Computed values

An N atom (in C10H24N3W; bonded to 2 C and W, and to Hf of the surface) of the adsorbed product of the step O-H* + W(NtBu)2(NMe2)2 → O-W(NtBu)2(NMe2)* + HNMe2 on hydroxylated monoclinic HfO2(-111), with 2.3 terminal OH and 2.3 bridging OH per nm² (coverage 0.76 per nm²) was studied in HSE06 ΔSCF on r²SCAN+rVV10 geometries (remark: its lab check passed, but had no case like this; the product may have lower forms), where its N 1s binding energy (referenced to the vacuum level of the adsorbate-free surface, calibrated to one measured line) equals 403.52 eV.
Within transition-state theory with Eckart tunneling on ωB97M-V//ωB97X-D3(BJ), the gas-phase abstraction Cu(P(CH3)3)(acac) + NH2 → Cu(P(CH2)(CH3)2)(acac) + NH3 (acac: acetylacetonate) (remark: not checked against measurements; overstated, as the saddle lies below the reactants) is found to have a log10 of the per-collision reaction probability at 100 °C in the high-pressure limit of -3.5, a log10 of the per-collision reaction probability at 200 °C in the high-pressure limit of -3.9, a log10 of the per-collision reaction probability at 300 °C in the high-pressure limit of -4.2 and a log10 of the per-collision reaction probability at 400 °C in the high-pressure limit of -4.3.